## monocalcium silicate-walstromite, hole transport
HSE06+SOC results
S (900 K, doping 1e+18 cm⁻³): 766 μV K⁻¹
S (900 K, doping 1e+19 cm⁻³): 567 μV K⁻¹
S (900 K, doping 1e+20 cm⁻³): 368 μV K⁻¹
S (900 K, doping 1e+21 cm⁻³): 164 μV K⁻¹